Simulation summary

Q: What does DD-r2SCAN give for the C interstitial (Cᵢ) in m-zirconium(IV) oxide (net spin 1 μB at charge -3 and 0 μB at charge -4, in a metastable form at charge -4) (remark: one charge is never the lowest (negative U); the same atoms are lower as another defect; the host also self-traps holes; such values missed their lab check)?
A: The luminescence band width at 0 K for capture of a hole by the defect with charge -4 is 0.46 eV.